Computed values

1. W(110) (clean surface), reaction HfCl4 → HfCl3* + Cl* at a full inhibitor layer of 1,3-dimethylimidazol-2-ylidene (bound by IMe → C5H7N2* + ½ H2; 3.4 per nm²), A = 1.48 nm², P = 10 Pa: transition-state theory on optB88-vdW//r2SCAN+rVV10 (remark: not checked against measurements; from a constrained structure, not a true saddle; the inhibitors move aside, over an unknown barrier; the product can fall back, so it assumes a further step that takes 1 s; the top may be a constrained point on the way into the layer; with estimated vibrations) base-10 logarithm of the per-site net rate in s⁻¹ at 150 °C, assuming no competing reactions -11.3, base-10 logarithm of the per-site net rate in s⁻¹ at 250 °C, assuming no competing reactions -11.8, base-10 logarithm of the per-site net rate in s⁻¹ at 350 °C, assuming no competing reactions -12.1
2. the gas-phase dissociative electron attachment e⁻ + Mn(MeCp)(CO) → Mn(MeCp)⁻ + CO: ωB97M-V//ωB97X-D3(BJ) (remark: not checked against measurements) minimum energy thermochemically required for the reaction at 0 K -0.08 eV
3. SrTiO3 crystallized in a perovskite lattice, pseudomorphic (111) layer, biaxial strain ε_∥ = +0.5%, Cc: HSE06 on r2SCAN+rVV10 geometries (remark: not checked against measurements; its symmetry isn't settled) computed energy gap 3.51 eV
4. H:Si(100)-2×1 with both atoms of every dimer singly terminated, reaction Si-H* + AlMe2(OiPr) → Si-Me* + AlHMe(OiPr) (ligand's swap with surface hydrogen), 1.18 nm² surface cell: transition-state theory on rev-vdW-DF2//r2SCAN+rVV10 (remark: not checked against measurements) log10 of the rate constant (s⁻¹) for reaction from the adsorbed state at 100 °C -2.5, log10 of the rate constant (s⁻¹) for reaction from the adsorbed state at 200 °C 0.4, log10 of the rate constant (s⁻¹) for reaction from the adsorbed state at 300 °C 2.3, log10 of the rate constant (s⁻¹) for reaction from the adsorbed state at 400 °C 3.7
5. zinc-blende GaAs in F-43m, interstitial F: r2SCAN with HSE06 band edges (remark: a lower state may be missing; a charge may not be stable; a further charge may be stable) highest stable charge state 1 e, lowest stable charge state q -1 e
6. the aqueous cleavage of the Ge-O bond of Ge(OH)3-OSiH3 (a cluster model of SiGe's oxide) by water, 3 further explicit waters, in pure water, an alternative to the lowest path found, associative path: ωB97M-V/SMD//B3LYP-D4 (remark: this method missed its lab check) effective activation Gibbs energy at 25 °C (maximum rise above the lowest preceding minimum, reactants included) 51.9 kJ mol⁻¹
7. cuprite (Cu2O), migration of the Li interstitial, path: the lowest for long-range travel, charge +1: DD-r2SCAN (remark: not checked against measurements) lowest principal value of the elastic dipole difference, saddle point minus orientation-averaged ground state (positive = expansive) 0.3 eV, intermediate principal component of the activation elastic dipole, saddle point minus orientation-averaged ground state (positive if it expands the crystal) 1.3 eV, maximum eigenvalue of the elastic dipole difference P_saddle − ⟨P_gs⟩, with ⟨ ⟩ the average over orientations (positive = expansive) 3.0 eV
8. CuS2 in Pnnm: TASK (remark: not checked against measurements) ballistic-limit conductance per cross-sectional area, current crossing the (001) plane 0.579 ×10¹⁵ S/m², ballistic-limit conductance per cross-sectional area, current crossing the (100) plane 0.715 ×10¹⁵ S/m², ballistic-limit conductance per cross-sectional area, current crossing the (010) plane 0.492 ×10¹⁵ S/m², ballistic-limit conductance per cross-sectional area, current crossing the (110) plane 0.664 ×10¹⁵ S/m², ballistic-limit conductance per cross-sectional area, current crossing the (101) plane 0.612 ×10¹⁵ S/m², ballistic-limit conductance per cross-sectional area, current crossing the (011) plane 0.579 ×10¹⁵ S/m²
9. polar Pca2₁ phase of ZrO2 with 3.12 cat.% Sr and compensating vacancies on 1.56% of O sites, (001) layer biaxially strained by -3%, one Zr31SrO63 quasirandom cell, no configurational averaging: r2SCAN+rVV10 average Z*_Born(Sr) 2.69 e, average Z*_Born(Zr) 5.35 e, average Z*_Born(O) -2.68 e
10. amorphous oxide with a metal composition of In:Ga:Zn = 5:1:3, In atom (with a share of the trapped electrons; neighbours O at 2.22, 2.27, 2.29, 2.31 and 2.31 Å; nearest metal Zn at 2.68 Å; 4.77 Å from the defect) at interstitial H (charge -1; as a hydroxyl; nearest metals Zn at 2.4 Å, Zn at 2.4 Å, In at 2.7 Å, In at 2.7 Å and Ga at 2.7 Å): HSE06 on r2SCAN geometries (remark: such values missed their lab check, which had only other elements; a learned potential made the glass; it may ionize in a larger cell; metals trap two of the electrons, and in HSE06 such forms are almost never as stable as charge +1) ¹¹⁵In quadrupolar coupling constant C_Q 240 MHz, η_Q 0.78
11. isolated Be⁰–Si⁰ atom pair, lowest-energy state found, zero impact parameter, as a function of c.m. collision energy: scalar-relativistic PBE0 (remark: not checked against measurements) closest-approach distance at 1000 eV 0.2402 Å, closest-approach distance at 3000 eV 0.1273 Å
12. La(Zr) substitutional point defect at the 180° domain wall with (100) wall plane in FE orthorhombic Pca2_1 ZrO2, wall without tetragonal-mode reversal or polar-layer shift, moving with O kept inside its cation tetrahedron, one q = -1 defect per 51 Å² of wall, located at (0, 0, 0) in the non-polar parent cell: LDA on r2SCAN+rVV10 geometries (remark: not checked against measurements; the wall slides freely from some places; the fixed cell favours places midway through a step; depends on the cell's width; uncorrected for its images' field, which can attract the wall) maximum cumulative energy rise as the domain wall passes the defect, easier direction 0.323 eV, overall DW propagation barrier across the defect site (harder direction) 0.329 eV
13. NiAl in Pm-3m, No. 221, Ta-on-Al substitution (Ta_Al): LAK + defect scattering theory (remark: not checked against measurements) specific residual resistivity (dilute limit) 8.24 μΩ cm per at.%
14. gaseous Mo(PhEt)2, PhEt: ethylbenzene: PBE0-D3(BJ) magnitude of the dipole moment 0.44 D, highest occupied molecular orbital (HOMO) energy -4.02 eV, computed HOMO-LUMO separation 3.52 eV, ZPVE 830.8 kJ mol⁻¹, standard molar entropy at 298 K 514 J/(mol K), harmonic IR peak position of the most intense band 384 cm⁻¹
15. CH2N adsorbed on the Si-terminated Mo5Si3(110) surface: rev-vdW-DF2 nearest-neighbour C_ads–Mo_surf distance 2.27 Å, nearest-neighbour N_ads–Si_surf distance 1.82 Å, nearest-neighbour N_ads–Mo_surf distance 2.09 Å, longest carbon-hydrogen bond length in the adsorbate 1.10 Å, C-N bond length of the adsorbed species 1.38 Å
16. amorphous oxide with a metal composition of In:Ga:Zn = 3:1:1, In atom (with a share of the trapped electrons; neighbours O at 2.06, 2.07, 2.18 and 2.18 Å; nearest metal In at 2.72 Å; 2.48 Å from the defect) at interstitial H (charge -1; as a hydroxyl; nearest metals Ga at 2.3 Å, In at 2.5 Å, In at 2.5 Å, In at 2.8 Å and Ga at 2.9 Å): r2SCAN ΔSCF (remark: not checked against measurements; a learned potential made the glass; it may ionize in a larger cell; metals trap two of the electrons, and in HSE06 such forms are almost never as stable as charge +1; includes a lasting rearrangement of the glass; without the cell's charged background, about 0.2 eV higher per unit of positive charge) core-electron binding energy shift ΔCEBE of In 3d from the In mean in the defect-free film -0.61 eV